Simulation summary

| crystal | symmetry | functional | volume per atom [A^3/atom] |
|---|---|---|---|
| Co7Ru | Amm2 | SevenNet-l3i5 (machine-learned potential) | 11 |